Nb2RhSe6 (C2/m)
functional: r2SCAN+rVV10
nearest neighbours (Rh–Se): 2.43 Å
nearest neighbours (Nb–Se): 2.59 Å

tetragonal Ca2Pt4GaSi3 (calcium platinum gallium silicide) (P-4m2)
functional: r2SCAN meta-GGA
nearest neighbours (Pt–Si): 2.37 Å
nearest neighbours (Pt–Ga): 2.50 Å
nearest neighbours (Ca–Pt): 3.18 Å

CsKMgBr4 (P21/m)
functional: r2SCAN+rVV10
nearest neighbours (Mg–Br): 2.47 Å
nearest neighbours (K–Br): 3.31 Å
nearest neighbours (Cs–Br): 3.52 Å

triclinic C10H18MgN12O6 (P-1)
functional: r2SCAN+rVV10
nearest neighbours (O–H): 0.98 Å
nearest neighbours (C–H): 1.08 Å
nearest neighbours (N–N): 1.32 Å
nearest neighbours (C–N): 1.33 Å
nearest neighbours (Mg–O): 2.03 Å

SrMo6Se8 (R-3)
functional: r2SCAN meta-GGA
nearest neighbours (Mo–Se): 2.51 Å
nearest neighbours (Sr–Se): 2.98 Å

B2 ZnDy
functional: r2SCAN meta-GGA
nearest neighbours (Dy–Zn): 3.07 Å

trigonal GaHgTeCl (P3m1)
functional: r2SCAN+rVV10
nearest neighbours (Ga–Cl): 2.15 Å
nearest neighbours (Ga–Te): 2.63 Å
nearest neighbours (Hg–Cl): 3.54 Å

SnSb (I4mm)
functional: r2SCAN+rVV10
nearest neighbours (Sn–Sb): 2.88 Å

orthorhombic Sr-Zn-Al compound SrZn2Al (Cmcm)
functional: r2SCAN meta-GGA
nearest neighbours (Zn–Zn): 2.59 Å
nearest neighbours (Zn–Al): 2.61 Å
nearest neighbours (Sr–Al): 3.33 Å

Ti4GeAs7 (Pm)
functional: r2SCAN meta-GGA
nearest neighbours (Ge–As): 2.53 Å
nearest neighbours (As–As): 2.56 Å
nearest neighbours (Ti–As): 2.61 Å
nearest neighbours (Ti–Ge): 2.64 Å

triclinic Ba3P4O13 (P1)
functional: r2SCAN meta-GGA
nearest neighbours (P–O): 1.49 Å
nearest neighbours (Ba–O): 2.68 Å

triclinic Ir-Cu-Zn compound IrCu7Zn4 (P-1)
functional: r2SCAN meta-GGA
nearest neighbours (Cu–Zn): 2.54 Å
nearest neighbours (Cu–Cu): 2.55 Å
nearest neighbours (Ir–Zn): 2.58 Å

monoclinic NiCuAs6 (nickel copper arsenide) (C2/m)
functional: r2SCAN meta-GGA
nearest neighbours (Ni–As): 2.39 Å
nearest neighbours (Cu–As): 2.46 Å

cubic BaNiGe (barium nickel germanide) (P213)
functional: r2SCAN meta-GGA
nearest neighbours (Ni–Ge): 2.35 Å
nearest neighbours (Ba–Ni): 2.93 Å

monoclinic Cs5Ti2S6 (cesium titanium sulfide) (C2/c)
functional: r2SCAN+rVV10
nearest neighbours (Ti–S): 2.24 Å
nearest neighbours (Cs–S): 3.36 Å

monoclinic C2H4N4O3S (P21/c)
functional: r2SCAN+rVV10
nearest neighbours (H–N): 1.03 Å
nearest neighbours (C–H): 1.08 Å
nearest neighbours (O–N): 1.24 Å
nearest neighbours (C–N): 1.29 Å
nearest neighbours (C–S): 1.73 Å

orthorhombic Li2US4 (lithium uranium sulfide) (Imma)
functional: r2SCAN meta-GGA
nearest neighbours (U–S): 2.43 Å
nearest neighbours (Li–S): 2.45 Å

monoclinic Rb2IrH7 (rubidium iridium hydride) (C2/c)
functional: r2SCAN meta-GGA
nearest neighbours (Ir–H): 1.61 Å
nearest neighbours (Rb–H): 2.80 Å

La3Sc2Mg3 (Immm)
functional: r2SCAN meta-GGA
nearest neighbours (Sc–Mg): 3.10 Å
nearest neighbours (La–Mg): 3.38 Å

tetragonal Co-Pd-Pt-Cu compound Co2PdPt4Cu (P4mm)
functional: r2SCAN meta-GGA
nearest neighbours (Co–Pt): 2.61 Å
nearest neighbours (Pt–Cu): 2.63 Å
nearest neighbours (Pd–Pd): 2.71 Å

NaScCr2O8·2H2O (C2/c)
functional: r2SCAN meta-GGA
nearest neighbours (O–H): 0.98 Å
nearest neighbours (Cr–O): 1.60 Å
nearest neighbours (Sc–O): 2.08 Å
nearest neighbours (Na–O): 2.48 Å

Sc2Zr5Al (Amm2)
functional: r2SCAN meta-GGA
nearest neighbours (Zr–Al): 3.08 Å
nearest neighbours (Zr–Zr): 3.08 Å
nearest neighbours (Sc–Zr): 3.09 Å

ScAu2Al (Fm-3m)
functional: r2SCAN meta-GGA
nearest neighbours (Au–Al): 2.84 Å
nearest neighbours (Sc–Au): 2.84 Å

hexagonal Nd3NiGaS7 (neodymium nickel gallium sulfide) (P63)
functional: r2SCAN meta-GGA
nearest neighbours (Ga–S): 2.24 Å
nearest neighbours (Ni–S): 2.45 Å
nearest neighbours (Nd–S): 2.84 Å